Calculated properties

When the (210) surface plane of gallium aluminum antimonide (GaAl3Sb4) [P-43m] (terminated by half a layer of GaAl, with 2 Sb beneath) is calculated with r²SCAN+rVV10, the outer atoms move out from slab middle (Ga) is -0.79 Å and the outer atoms move out from slab middle (Al) is -0.98 Å. When the (10-2) surface plane of sodium iron oxide (Na4Fe2O5) [P21/c] (O-terminated, with Na2FeO beneath) is calculated with r²SCAN+U, the outer atoms move out from slab middle (O) is -0.29 Å.